First-principles data

bare W(110) versus amorphous SiO2 with 4.1 OH per nm², initial uptake of trimethylaluminium after the inhibitor bis(dimethylamino)dimethylsilane (100 Pa; a layer with a one-molecule gap in each cell wherever it stays), precursor at 10 Pa; transition-state theory on optB88-vdW//r2SCAN+rVV10 (no better than guessing on published processes) (remark: r2SCAN+rVV10 missed its lab check on sticking probabilities; first steps on ideal surfaces, not a film's selectivity; one patch of a glass that a learned potential made; the slab has a lower form; this approach missed its lab check on selectivity; uptake on SiO2 may be too high; uptake on W(110) may be too high); log10 of the W(110)/SiO2 uptake rate ratio at 150 °C 0.1; log10 of the W(110)/SiO2 uptake rate ratio at 250 °C 0.4
H-terminated Ge0.875Sn0.125(001)-(2×1) apart from the reaction site, pseudomorphically strained to Ge (−1.9%), reaction Cl* + H* → HCl(g) (recombinative desorption) at neighbouring atoms of two dimers in one row (Ge-Cl and Ge-H), 2.56 nm² cell; transition-state theory on rev-vdW-DF2//r2SCAN+rVV10 (remark: r2SCAN+rVV10 missed its lab check on barriers; one random arrangement of the alloy; the products lie above the transition state; the saddle may be that of another motion); log10 of the rate constant in s⁻¹ at 300 °C -0.8; log10 of the rate constant in s⁻¹ at 400 °C 1.3; log10 of the rate constant in s⁻¹ at 500 °C 2.9
gas-phase dissociation In(NEtMe)2⁻ → In(NEtMe) + NEtMe⁻; ωB97M-V//ωB97X-D3(BJ) (remark: not checked against measurements); dissociation energy at 0 K 2.05 eV
otherwise H-covered Si(110), reaction GeCl4(g) → GeCl3* + Cl* (dissociative adsorption) at two bonded surface atoms (bare Si and bare Si), 1.25 nm² cell; rev-vdW-DF2//r2SCAN+rVV10 (remark: not checked against measurements); pre-reaction adsorption energy, negative when bound -0.39 eV; reaction energy relative to the separated reactants -2.83 eV